Computed values

Ca/W-codoped HfO₂ in the antipolar Pbca phase, 6.25 cation% Ca and 6.25 cation% W, stress-free, one quasi-random Hf28Ca2W2O64 cell | r2SCAN+rVV10 | effective coordination number of Ca 6.8 | mean bond length of Ca 2.295 Å | effective coordination number of Hf 6.7 | mean bond length of Hf 2.130 Å | effective coordination number of W 6.6 | mean bond length of W 1.983 Å